Simulation summary

formula & symmetry & case & functional & remark & strain energy per atom [meV/atom] \\
\hline
orthorhombic Ge2NiPd & #31 & uniaxial [010] strain of -1.2% & GGA-PBEsol & doubtful & 0.972 \\